{"formula": "KAgZnCl5", "sg": "C2/c", "xc": "r2SCAN+rVV10 shifted to the HSE06 gap", "refractive index in the long-wavelength limit": 2.60, "optical permittivity ε_opt": 6.75, "long-wavelength birefringence": 1.590, "birefringence Δn at 589 nm": 2.093, "absorption threshold for vertical transitions at α = 1 μm⁻¹ [eV]": 1.27, "calculated absorption onset relative to the band gap [eV]": 0.13}
{"formula": "TlGdSeS", "sg": "R3m, No. 160", "xc": "r2SCAN+rVV10 shifted to the HSE06 gap", "refractive index in the long-wavelength limit": 2.67, "optical permittivity ε_opt": 7.15, "refractive index at 589 nm": 2.90, "long-wavelength birefringence": 0.062, "birefringence Δn at 589 nm": 0.073, "absorption threshold for vertical transitions at α = 1 μm⁻¹ [eV]": 2.93}
{"formula": "MnAsO4", "sg": "Pnma", "xc": "r2SCAN+U shifted to the HSE06 gap", "refractive index in the long-wavelength limit": 1.94, "optical permittivity ε_opt": 3.75, "refractive index at 589 nm": 2.01, "long-wavelength birefringence": 0.104, "birefringence Δn at 589 nm": 0.124, "Abbe no.": 12}
{"formula": "La₃PO₃", "sg": "C2/m, No. 12", "xc": "r2SCAN shifted to the HSE06 gap", "refractive index in the long-wavelength limit": 2.53, "optical permittivity ε_opt": 6.41, "refractive index at 589 nm": 3.07, "long-wavelength birefringence": 0.231, "birefringence Δn at 589 nm": 1.059, "absorption threshold for vertical transitions at α = 1 μm⁻¹ [eV]": 1.99}